Computed values

1. Cu₃TiTe₂S₂ [#35]: r²SCAN reflectance at a wavelength of 450 nm 33 %, reflectance at a wavelength of 550 nm 33 %, reflectance at a wavelength of 633 nm 24 %, reflectance at a wavelength of 650 nm 22 %